crystal  case  method  remark  result
non-crystalline Ta2O5 with 4.7 surface OH groups per square nanometer  reaction [C5H7O2]* + Ru(EtCp)2 → EtCp* + [C5H7O2]Ru(EtCp)* (Ru(EtCp)2 = bis(ethylcyclopentadienyl)ruthenium) at a full inhibitor layer of acetylacetone (enol) (bound by Hacac + OH* → C5H7O2* + H2O; 3.1 per nm²), less one molecule per cell,, slab cell with a surface area of 1.27 nm²  rev-vdW-DF2//r2SCAN+rVV10  not checked against measurements; a lower path may exist; from a constrained structure, not a true saddle; one patch of a glass that a learned potential made; the constraint may raise the top; the slab has a lower form  saddle-point energy relative to the isolated reactants 3.35 eV; activation barrier from the adsorbed state 4.32 eV
bare tungsten(110)  reaction HfCp(NMe2)3 → C11H22HfN3* + H* (by C-H scission; HfCp(NMe2)3 = (cyclopentadienyl)tris(dimethylamido)hafnium) at a full inhibitor layer of butylamine (bound by BuNH2 → C4H10N* + ½ H2; 6.1 per nm²), slab cell with a surface area of 1.48 nm²  rev-vdW-DF2//r2SCAN+rVV10  not checked against measurements; from a constrained structure, not a true saddle; the inhibitors move aside, over an unknown barrier  saddle-point energy relative to the isolated reactants 7.79 eV; activation barrier from the adsorbed state 8.31 eV; transition-state energy difference between the inhibited and uninhibited surfaces (inhibited − uninhibited, each at its best site) 10.45 eV
bare ruthenium(0001)  reaction HfCpCl3 → C5H4Cl3Hf* + H* (by C-H scission; HfCpCl3 = trichloro(cyclopentadienyl)hafnium) at a full inhibitor layer of aniline (bound by aniline → C6H6N* + ½ H2; 1.9 per nm²), slab cell with a surface area of 1.57 nm²  r2SCAN+rVV10  not checked against measurements  saddle-point energy relative to the isolated reactants -1.44 eV; activation barrier from the adsorbed state 1.12 eV; transition-state energy difference between the inhibited and uninhibited surfaces (inhibited − uninhibited, each at its best site) 1.07 eV; reaction energy with the products still adsorbed, referenced to the separated reactants -1.95 eV
clean (100)-oriented TiN surface  reaction [C3H7O]* + Ru(EtCp)2 → EtCp* + [C3H7O]Ru(EtCp) (Ru(EtCp)2 = bis(ethylcyclopentadienyl)ruthenium) at a full inhibitor layer of isopropanol (bound by iPrOH → C3H7O* + ½ H2; 5.0 per nm²), slab cell with a surface area of 1.78 nm²  optB88-vdW//r2SCAN+rVV10  not checked against measurements; from a constrained structure, not a true saddle  saddle-point energy relative to the isolated reactants 8.15 eV
non-crystalline HfO2 with 6.7 surface OH groups per square nanometer  reaction O-H* + HfCp2Cl2 → O-Hf(C5H5)Cl2* + CpH (HfCp2Cl2 = dichlorobis(cyclopentadienyl)hafnium) at a full inhibitor layer of bis(dimethylamino)dimethylsilane (bound by SiMe2(NMe2)2 + H* → SiC4H12N* + C2H7N; 1.7 per nm²), slab cell with a surface area of 1.19 nm²  HSE06-D3(BJ)//r2SCAN+rVV10  not checked against measurements; from a constrained structure, not a true saddle; one patch of a glass that a learned potential made  saddle-point energy relative to the isolated reactants 1.78 eV; activation barrier from the adsorbed state 2.63 eV; transition-state energy difference between the inhibited and uninhibited surfaces (inhibited − uninhibited, each at its best site) 2.62 eV
methylated amorphous SiO2 with 2.8 Si-CH3/nm² and 1.4 OH/nm² (model of SiOCH)  reaction O-H* + Ru(PhEt)(Et-chd) → O-Ru(PhEt)(Et-chd·H)* (Ru(PhEt)(Et-chd) = (1-ethyl-1,4-cyclohexadiene)(ethylbenzene)ruthenium) at a full inhibitor layer of butylphosphonic acid (bound by BuPO3H2 + OH* → PC4H10O3* + H2O; 0.7 per nm²), slab cell with a surface area of 1.45 nm²  optB88-vdW//r2SCAN+rVV10  not checked against measurements; one patch of a glass that a learned potential made; the slab may have a lower form  saddle-point energy relative to the isolated reactants 0.55 eV; activation barrier from the adsorbed state 1.75 eV; transition-state energy difference between the inhibited and uninhibited surfaces (inhibited − uninhibited, each at its best site) 0.37 eV; reaction energy with the products still adsorbed, referenced to the separated reactants -0.36 eV
amorphous Si3N4 with 4.3 NH2 and 4.3 NH per nm²  reaction MeSO3H → O3SMe* + H* (by O-H scission, opening one of the surface's Si-N bonds; MeSO3H = methanesulfonic acid), 1.16 nm² cell  r2SCAN+rVV10  this method missed its lab check on barriers; a higher saddle may lie on the way; its edge-sharing tetrahedra may be unusually reactive; one patch of a glass that a learned potential made; the slab has a lower form  saddle-point energy relative to the isolated reactants -1.24 eV; highest energy barrier from a minimum lying on the path itself 0.39 eV
non-crystalline Al2O3 with 7.2 surface OH groups per square nanometer  reaction O-[C6H15Si]* + MoO2Cl2 → O-MoOCl2(O[C6H15Si])* at a full inhibitor layer of butyl(dimethylamino)dimethylsilane (bound by SiMe2(nBu)(NMe2) + H* → SiC6H15* + C2H7N; 2.7 per nm²), slab cell with a surface area of 1.11 nm²  rev-vdW-DF2//r2SCAN+rVV10  not checked against measurements; a higher saddle may lie on the way; an unconfirmed saddle; one patch of a glass that a learned potential made; the slab has a lower form  saddle-point energy relative to the isolated reactants 0.91 eV; activation barrier from the adsorbed state 1.28 eV
bare Cu(111)  reaction [C2H5S]* + HfCp(NMe2)3 → NMe2* + [C2H5S]Hf(C5H5)(NMe2)2 (HfCp(NMe2)3 = (cyclopentadienyl)tris(dimethylamido)hafnium) at a full inhibitor layer of ethanethiol (bound by EtSH → C2H5S* + ½ H2; 6.1 per nm²), less one molecule per cell,, 1.48 nm² cell  r2SCAN+rVV10  not checked against measurements; from a constrained structure, not a true saddle  saddle-point energy relative to the isolated reactants 1.85 eV; activation barrier from the adsorbed state 2.63 eV
non-crystalline InGaZnO4 with 6.9 surface OH groups per square nanometer  reaction O-H* + Ru(tmm)(CO)3 → O-Ru(CO)3(tmm·H)* (Ru(tmm)(CO)3 = tricarbonyl(trimethylenemethane)ruthenium) at a full inhibitor layer of (dimethylamino)trimethylsilane (bound by SiMe3(NMe2) + H* → SiC3H9* + C2H7N; 3.4 per nm²), slab cell with a surface area of 1.16 nm²  r2SCAN+rVV10  not checked against measurements; a surface atom is drawn up, over an unknown barrier; from a constrained structure, not a true saddle; one patch of a glass that a learned potential made; the slab has a lower form  saddle-point energy relative to the isolated reactants 2.91 eV; activation barrier from the adsorbed state 3.33 eV; transition-state energy difference between the inhibited and uninhibited surfaces (inhibited − uninhibited, each at its best site) 2.62 eV
amorphous Al2SiO5  reaction Al-O + H2O → Al-OH + H-O of one molecule with one Al-O bond, lowest found in a search over such bonds  r2SCAN+rVV10  barely checked against measurements; a learned potential made the glass; probably about 0.2 eV too low, to judge by coupled cluster on molecules; the search is unsure in glasses with a metal; a higher saddle may lie on the way  transition state energy ETS (referenced to the free gas and pristine glass) -1.19 eV
methyl-terminated OSG (SiCOH) with Me/Si = 1.0 (Si22C22O33H66 cell)  reaction Si-O + H2 → Si-H + H-O of one molecule with one Si-O bond, avg. over 3 typical bond sites  PBE0-D3(BJ) on r2SCAN+rVV10 geometries  barely checked against measurements; the glass is a bond-switching model; probably about 0.2 eV too low, to judge by coupled cluster on molecules  transition state energy ETS (referenced to the free gas and pristine glass) 2.65 eV; energy barrier relative to the most stable pre-reaction complex at the bond 2.61 eV
bare molybdenum(110)  reaction Mo(MeCp)(CO)2(NO) → O* + C8H7MoNO2* (Mo(MeCp)(CO)2(NO) = dicarbonyl(methylcyclopentadienyl)(nitrosyl)molybdenum) at a full inhibitor layer of acetic acid (bound by AcOH → C2H3O* + O* + ½ H2; 3.9 per nm²), slab cell with a surface area of 1.54 nm²  rev-vdW-DF2//r2SCAN+rVV10  not checked against measurements; from a constrained structure, not a true saddle  saddle-point energy relative to the isolated reactants -1.33 eV; transition-state energy difference between the inhibited and uninhibited surfaces (inhibited − uninhibited, each at its best site) 4.82 eV
hydroxylated (-111) surface of monoclinic ZrO2, with 4.5 bridging OH groups per nm²  reaction [C2H3O2]* + Hf(NMe2)4 → NMe2* + [C2H3O2]Hf(NMe2)3* (Hf(NMe2)4 = tetrakis(dimethylamido)hafnium) at a full inhibitor layer of acetic acid (bound by AcOH + OH* → C2H3O2* + H2O; 4.5 per nm²), less one molecule per cell,, slab cell with a surface area of 1.33 nm²  HSE06-D3(BJ)//r2SCAN+rVV10  not checked against measurements; an unconfirmed saddle  saddle-point energy relative to the isolated reactants 0.08 eV; activation barrier from the adsorbed state 1.15 eV
fluorosilicate glass (SiOF) with 7% F (modelled as Si36F8O68)  reaction Si-F + HBr → Si-Br + HF of one molecule with one Si-F bond, at one 1.59 Å bond picked for a low transition state, with the attacked Si bonded to 1 F and 3 O, and the leaving F to 1 Si  r2SCAN+rVV10  barely checked against measurements; the glass is a bond-switching model; probably about 0.2 eV too low, to judge by coupled cluster on molecules  transition state energy ETS (referenced to the free gas and pristine glass) 1.40 eV; energy barrier relative to the most stable pre-reaction complex at the bond 1.66 eV